First-principles data

ωB97M-V//r2SCAN+rVV10 gives the reaction O-HfBr3* + H2S → O-HfBr2(SH)* + HBr (co-reactant's ligand exchange; following O-H* + HfBr4 → O-HfBr3* + HBr; the grafted Hf is bonded to one O and one OH of the surface) on OH-terminated α-cristobalite SiO<sub>2</sub>(101), 4.9 single SiOH/nm² (1.63 nm² cell) (remark: r2SCAN+rVV10 missed its lab check on barriers) a transition-state energy relative to the adsorbed state of 1.22 eV, a ΔE‡ measured from the infinitely separated reactants of 0.71 eV, an activation energy of the reverse reaction starting from the adsorbed products of 0.26 eV and an E<sub>a</sub>,overall incl. desorption (largest energy increase from any state to a later one) of 1.22 eV.
r2SCAN+rVV10 predicts that the reaction SiH2Cl2(g) → SiHCl2* + H* (dissociative adsorption) at the two atoms of one dimer (bare Ge and bare Ge) on clean 2×1 surface of pseudomorphic Si<sub>0.5</sub>Ge<sub>0.5</sub>(001) with the Si in-plane lattice parameter (in-plane strain −2.0%) (2.36 nm² cell) (remark: this method missed its lab check on barriers; one random arrangement of the alloy) has a transition-state energy relative to the adsorbed state of 0.55 eV, a ΔE‡ measured from the infinitely separated reactants of 0.14 eV, an activation energy of the reverse reaction of 1.80 eV and a maximum uphill energy along the reaction pathway, from any state to any later one of 0.55 eV.
HSE06-D3(BJ)//r2SCAN+rVV10 with a ωB97M-V cluster correction predicts that the etch step (*N)2(*NH)Si(SH) + H2O(g) → (*N)2(*NH)Si(OH) + H2S(g) (H2O replacing SH) on β-Si<sub>3</sub>N<sub>4</sub>(0001) with NH<sub>2</sub> and NH coverages of 6.0 and 6.0 nm⁻² (1.50 nm² cell) (remark: r2SCAN+rVV10 missed its lab check on barriers; a higher saddle may lie on the way) has an intrinsic activation barrier (referenced to the adsorbed reactants) of 1.87 eV, a transition-state energy minus the sum of the isolated reactant energies of 1.49 eV and a reverse barrier height measured from the adsorbed product state of 2.47 eV.
HSE06-D3(BJ)//r2SCAN+rVV10 gives the reaction O-H* + Mo(PhEt)2 → O-Mo(PhEt)(PhEt·H)* (Mo(PhEt)2 = bis(ethylbenzene)molybdenum) at a full inhibitor layer of (dimethylamino)trimethylsilane (bound by SiMe3(NMe2) + H* → SiC3H9* + C2H7N; 2.7 per nm²), less one molecule per cell, on a-Al<sub>2</sub>O<sub>3</sub> (7.2 OH/nm²) (1.11 nm² cell) (remark: not checked against measurements; crowded by its periodic images; one patch of a glass that a learned potential made; the slab has a lower form) a ΔE‡ (from the adsorbed state) of 1.98 eV.
ωB97M-V//r2SCAN+rVV10 gives the reaction O-H* + HfCpCl3 → O-Hf(C5H5)Cl2* + HCl (HfCpCl3 = trichloro(cyclopentadienyl)hafnium) on a-TiO<sub>2</sub> (4.1 OH/nm²) (1.46 nm² cell) (remark: r2SCAN+rVV10 missed its lab check on barriers; one patch of a glass that a learned potential made) a ΔE‡ (from the adsorbed state) of 0.79 eV and a transition-state level, with the zero of energy at the separated reactants of -1.15 eV.
rev-vdW-DF2//r2SCAN+rVV10 predicts that the reaction Mo(cht)(CO)3 → C10H7MoO3* + H* (by C-H scission; Mo(cht)(CO)3 = tricarbonyl(cycloheptatriene)molybdenum) on bare C54-TiSi2(001) (1.57 nm² cell) (remark: r2SCAN+rVV10 missed its lab check on barriers; a lower path may exist; a lower, reacted state exists; includes a rearrangement of the surface; other bonds change too; the adsorbed molecule has a nearly broken bond; the slab has a lower form) has a ΔE‡ (from the adsorbed state) of 1.09 eV.
rev-vdW-DF2//r2SCAN+rVV10 gives the reaction NH3(g) → NH2* + H* (dissociative adsorption; NH2 goes to the Ga atom and H to the N atom) at two bonded surface atoms (bare Ga and bare N) on clean GaN:Sc (10-10) (one Sc on the closest like outermost-layer site not bonded to the site of interest) (1.32 nm² cell) (remark: r2SCAN+rVV10 missed its lab check on barriers; the adsorbed state is at another site) a transition-state energy relative to the adsorbed state of 0.92 eV.
ωB97M-V//r2SCAN+rVV10 predicts that the reaction SiH4(g) + H* → SiH3* + H2(g) (exchange with a surface group; the molecule's Si atom gives one of its own H atoms to the leaving group, and takes the surface's) at a surface In atom on H-covered InN(0001) surface (H on three top atoms in four, 1.30 nm² cell) (remark: not checked against measurements; the saddle covers only part of the step) has a transition-state energy relative to the adsorbed state of 1.30 eV, a ΔE‡ measured from the infinitely separated reactants of 0.75 eV and an activation energy of the reverse reaction starting from the adsorbed products of 1.29 eV.
r2SCAN+rVV10 gives the reaction Ge-H* + SiH3Cl → Ge-Cl* + SiH4 on Ge(100) (2×1) reconstructed surface with every dimer atom capped by one H (1.28 nm² cell) (remark: this method missed its lab check on barriers; a lower path may exist) a ΔE‡ (from the adsorbed state) of 1.59 eV and a transition-state level, with the zero of energy at the separated reactants of 1.31 eV.
RPBE//r2SCAN+rVV10 gives the reaction H* + H* → H2(g) (recombinative desorption) at an adatom and the nearest rest atom (Si-H and Si-H) on otherwise bare Si(111) (2×2) adatom surface (1.54 nm² cell) (remark: r2SCAN+rVV10 missed its lab check on barriers) an E<sub>act</sub> of 2.22 eV and an activation energy of the reverse reaction starting from the adsorbed products of 0.84 eV.
HSE06-D3(BJ)//r2SCAN+rVV10 predicts that the reaction Zn(CH3)2(g) → ZnCH3* + CH3* (dissociative adsorption; ZnCH3 goes to the As atom and CH3 to the Ga atom) at two bonded surface atoms (bare Ga and bare As) on bare GaAs(110) surface (1.35 nm² cell) (remark: r2SCAN+rVV10 missed its lab check on barriers; a barrierless path may exist; a lower path may exist) has a transition-state energy relative to the adsorbed state of 0.00 eV, a ΔE‡ measured from the infinitely separated reactants of -0.67 eV, an activation energy of the reverse reaction of 0.90 eV and a maximum uphill energy along the reaction pathway, from any state to any later one of 0.00 eV.
HSE06-D3(BJ)//r2SCAN+rVV10 gives the reaction Ta(NMe2)5 → Ta(NMe2)4* + NMe2* (with one of the surface's OH pulled off it and onto the Ta, so that the unit has no bond to the surface; Ta(NMe2)5 = pentakis(dimethylamido)tantalum) on a-HfO<sub>2</sub> (6.7 OH/nm²) (1.19 nm² cell) (remark: r2SCAN+rVV10 missed its lab check on barriers; a lower, reacted state exists; one patch of a glass that a learned potential made) a ΔE‡ (from the adsorbed state) of 0.96 eV.
r2SCAN+rVV10 gives the reaction F* + BF2* → BF3 (ligand's removal by a reducing agent's fragment; following BF3 → BF2* + F*; the grafted B is bonded to one Ir of the surface) on Ir(111) clean surface (1.02 nm² cell) (remark: not checked against measurements; no saddle was found) an E<sub>act</sub>, measured from the start of the reaction coordinate of 0.00 eV and an E<sub>a</sub>,overall incl. desorption (largest energy increase from any state to a later one) of 0.33 eV.
r2SCAN+rVV10 predicts that the reaction Ru(dmbd)(CO)3 → Ru(dmbd)(CO)2* + CO* (Ru(dmbd)(CO)3 = tricarbonyl(2,3-dimethylbutadiene)ruthenium) on Ru(0001)-(2×2)-O (0.25 ML, hcp sites) (1.01 nm² cell) (remark: this method missed its lab check on barriers) has a ΔE‡ (from the adsorbed state) of 0.50 eV and a transition-state level, with the zero of energy at the separated reactants of -3.23 eV.
RPBE//r2SCAN+rVV10 predicts that the reaction HfCl4 → HfCl3* + Cl* (dissociative adsorption) on Cu(111) clean surface (0.88 nm² cell) (remark: r2SCAN+rVV10 missed its lab check on barriers) has a transition-state energy relative to the adsorbed state of -0.04 eV, a ΔE‡ measured from the infinitely separated reactants of 0.82 eV, an activation energy of the reverse reaction of 0.10 eV and a maximum uphill energy along the reaction pathway, from any state to any later one of 0.86 eV.
optB88-vdW//r2SCAN+rVV10 predicts that the reaction O-H* + HfCp2Cl2 → O-Hf(C5H5)Cl2* + CpH (HfCp2Cl2 = dichlorobis(cyclopentadienyl)hafnium) on a-Ta<sub>2</sub>O<sub>5</sub> (4.7 OH/nm²) (1.27 nm² cell) (remark: r2SCAN+rVV10 missed its lab check on barriers; one patch of a glass that a learned potential made; the slab has a lower form) has a ΔE‡ (from the adsorbed state) of 1.01 eV and a transition-state level, with the zero of energy at the separated reactants of -0.57 eV.
r2SCAN+rVV10 gives the reaction MoO2Cl2 → MoOCl2* + O* at a full inhibitor layer of HCOOH (bound by HCOOH → CHO2* + ½ H2; 7.2 per nm²) on clean Mo(110) surface (1.54 nm² cell) (remark: not checked against measurements; from a constrained structure, not a true saddle; the adsorbed precursor is ionized, so this holds only at about one per cell) a ΔE‡ (from the adsorbed state) of 0.28 eV.
rev-vdW-DF2//r2SCAN+rVV10 predicts that the etch step Cl2(g) → Cl (on 1 O and 1 Ti) + Cl (on 1 Ti) (Cl2 breaking its Cl-Cl bond) on bare tetragonal SrTiO3(001), TiO2-ended (1.21 nm² cell) (remark: not checked against measurements; a lower path may exist) has a ΔE‡ relative to the adsorbed state of 0.30 eV, a relative energy of the transition state, with the separated reactants as zero of -0.31 eV and an activation energy of the reverse reaction of 0.64 eV.